First-principles data

Formula & Case & Functional & Remark & Result \\
\hline
amorphous phase of InGaZnO₄ (3 K/ps quench) & Zn atom (bonded to 4 O; 2.91 Å from the defect) at an O vacancy holding one H (charge +1; as H on metal; the missing O was bonded to 1 Ga and 3 Zn; nearest metals Ga at 1.8 Å, Zn at 1.9 Å, Zn at 2.9 Å, Zn at 3.1 Å and Ga at 3.3 Å) & r²SCAN & such values missed their lab check; a learned potential made the glass; includes a lasting rearrangement of the glass; the sign means little, as η is near 1 & ⁶⁷Zn quadrupole coupling constant (C_Q) -23.4 MHz; η (EFG) 0.93 \\
amorphous oxide of Ga and Zn in the atomic ratio 1:5 & Zn atom (bonded to 4 O; 3.54 Å from the defect) at an O vacancy holding one H (charge +1; as H on metal; the missing O was bonded to 1 Ga and 3 Zn; nearest metals Zn at 1.5 Å, Zn at 2.1 Å, Zn at 2.1 Å, Ga at 2.4 Å and Zn at 3.4 Å) & LAK on r2SCAN geometries & such values missed their lab check; a learned potential made the glass & ⁶⁷Zn quadrupole coupling constant (C_Q) 20.7 MHz \\
amorphous oxide with a metal composition of In:Ga:Zn = 1:1:4 & Zn atom (bonded to 4 O; 3.78 Å from the defect) at an O vacancy holding one H (charge -1; as H on metal; the missing O was bonded to 1 Ga and 2 Zn; nearest metals Zn at 1.6 Å, Zn at 1.7 Å, Zn at 2.1 Å, Zn at 2.2 Å and Zn at 3.3 Å) & r²SCAN & such values missed their lab check; a learned potential made the glass; it may ionize in a larger cell; metals trap two of the electrons, and in HSE06 such forms are almost never as stable as charge +1; includes a lasting rearrangement of the glass & ⁶⁷Zn quadrupole coupling constant (C_Q) -21.7 MHz; η (EFG) 0.58 \\
amorphous oxide with a metal composition of In:Ga:Zn = 3:1:2 & Zn atom (bonded to 4 O; 3.63 Å from the defect) at an O vacancy (charge 0; the missing O was bonded to 1 In, 1 Ga and 2 Zn; nearest metals Ga at 1.8 Å, Zn at 1.9 Å, Zn at 2.4 Å, In at 2.5 Å and In at 3.4 Å) & r²SCAN & such values missed their lab check; a learned potential made the glass & ⁶⁷Zn quadrupole coupling constant (C_Q) -4.6 MHz; η (EFG) 0.71 \\
amorphous oxide of In and Zn in the atomic ratio 1:3 & Zn atom (bonded to 4 O; 3.96 Å from the defect) at interstitial H (charge -1; as a hydroxyl; nearest metals In at 2.4 Å, Zn at 2.5 Å, Zn at 2.6 Å, Zn at 2.8 Å and Zn at 2.9 Å) & r²SCAN & such values missed their lab check; a learned potential made the glass; it may ionize in a larger cell; metals trap two of the electrons, and in HSE06 such forms are almost never as stable as charge +1; includes a lasting rearrangement of the glass & ⁶⁷Zn quadrupole coupling constant (C_Q) -27.7 MHz; η (EFG) 0.74 \\
amorphous oxide with a metal composition of In:Ga:Zn = 1:3:6 & Zn atom (bonded to 4 O; 3.29 Å from the defect) at interstitial H (charge -1; as H on metal; nearest metals Ga at 1.6 Å, Zn at 1.9 Å, Zn at 2.6 Å, Ga at 2.7 Å and Ga at 3.1 Å) & r²SCAN & such values missed their lab check; a learned potential made the glass; usually not the lowest form at this charge & ⁶⁷Zn quadrupole coupling constant (C_Q) 14.9 MHz; η (EFG) 0.15 \\